Simulation summary

NiF4 (P-1); N12; maximum site-projected spin moment: 1.626 Bohr magnetons
MnSc2MgO6 (R-3); PBEsol+SOC; maximum site-projected spin moment: 2.692 Bohr magnetons; magnitude of the largest atomic orbital magnetic moment: 0.020 Bohr magnetons
CrKO2 (11-20) (P63/mmc), 4.6 Å film; r2SCAN+rVV10 (remark: not the ground state); maximum site-projected spin moment: 2.620 Bohr magnetons
Y3NdS6 (001) (P21/m), 10.6 Å film; DFT-HSE06; maximum site-projected spin moment: 2.845 Bohr magnetons
inverse Heusler CoFe2Si, substitutional nickel impurity at the cobalt site (NiCo), 1 in 8; HSE03; maximum site-projected spin moment: 3.045 Bohr magnetons
RhTaBaO6 (11-20) (P312), 7.9 Å film; DFT (LDA); maximum site-projected spin moment: 0.385 Bohr magnetons
U2PN2 (10-11) (P-3m1), 5.8 Å film; DFT-PBEsol (remark: doubtful); maximum site-projected spin moment: 1.222 Bohr magnetons
Co8W (001) (I4/mmm), 3.5 Å film; DFT-HSE06; maximum site-projected spin moment: 2.230 Bohr magnetons
VMgO3 (110) (Cmcm), 14.0 Å film; DFT-PBEsol; maximum site-projected spin moment: 0.754 Bohr magnetons
IrRb2CsO4 (I-4m2); N12; maximum site-projected spin moment: 0.903 Bohr magnetons
ZnCrSF5 (P1); DFT (LDA); maximum site-projected spin moment: 2.955 Bohr magnetons
MoCs2OCl5 (I4mm); DFT-PBEsol; maximum site-projected spin moment: 0.443 Bohr magnetons